Compound & Symmetry & Case & Functional & E_sol(As) [eV] & ΔH_sol(As) at saturation [eV] & As impurity relaxation volume Ω_rel [Å³] & Solution enthalpy difference (at saturation minus from the element) [eV] \\
\hline
monoclinic Fe5CoGe6 & P2/m, #10 & dilute As dopant & r²SCAN & -0.22 & 0.04 & -0.6 & 0.26 \\